When LuTi3N4 [#194] is calculated with DFT-PBEsol, the wavenumber of the lowest-lying optical phonon at the Brillouin zone centre (negative if imaginary) is 70.03 1/cm.
When Mg2NiGa3 [#166] is calculated with DFT-r2SCAN, the formation enthalpy is -0.23 eV per atom.
We ran DFT-r2SCAN on Y2NP [#129] (at 2 GPa) and found that its atomic volume is 19.8 A^3/atom.
We ran DFT-r2SCAN on K4Na2SbBi [#187] and found that its electron effective mass is 0.13 m_e.
We ran DFT-PBEsol on Pt6Zn3Al2Ga [#65] and found that its Debye temperature (elastic) is 310.8 K.
We ran DFT-HSE06 on RbNa2TcO4 [#82] (remark: doubtful: two programs disagree under PBEsol) and found that its formation enthalpy is -1.56 eV per atom.
When SbB3N4 [#38] is calculated with DFT-PBEsol, the density of electronic states g(E) within roughly 0.2 eV on either side of the Fermi level is 0.120 states/eV per atom.
When NbPt6Sn [#123] is calculated with PET-OMat-S (machine-learned potential), the wavenumber of the lowest-lying optical phonon at the Brillouin zone centre (negative if imaginary) is 55.75 1/cm.
We ran rSCAN on LaCuCdAs2 [#156] and found that its computed band gap is 0.30 eV.
When TiZnMg2 [#123] is calculated with HSE03, the density of electronic states g(E) within roughly 0.2 eV on either side of the Fermi level is 0.591 states/eV per atom and the avg. Fermi velocity v_F is 4.344 10⁵ m/s.
We ran MACE-MPA-0 (machine-learned potential) on ordered InAs0.25Sb0.75 [#7] and found that its longitudinal wave velocity of the polycrystalline aggregate is 3.488 km/s, its polycrystalline transverse sound velocity is 1.800 km/s and its Debye temperature (elastic) is 184.4 K.
We ran DFT-PBEsol on NaMg2AlSeS3 [#8] and found that its atomic volume is 23.3 A^3/atom.
When MgS2 [#166] is calculated with DFT (LDA), the computed band gap is 0.83 eV.
We ran DFT-r2SCAN on Ca2CdPt4Ge3 [#115] and found that its atomic volume is 19.4 A^3/atom.
We ran DFT-HSE06 on ordered Y3Au2Al0.5Ga0.5 [#65] and found that its computed band gap is 0.00 eV.
We ran PET-OMat-S (machine-learned potential) on ScPS2Se2 [#1] (remark: without LO-TO splitting) and found that its maximum zone-center phonon frequency (no LO-TO splitting) is 551 1/cm.